Au2 Ba1 P4 (#70) was studied in strained cells' levels (r2SCAN, without spin-orbit coupling), where its valence-band deformation potential equals 1.3 eV.
xifengite (Fe5Si3) was studied in r2SCAN, where its ΔHf equals -0.24 eV per atom. As measured, Fe5Si3 (P63/mcm) has a formation enthalpy of -245 kJ/mol, or -0.317 eV/atom (298 K).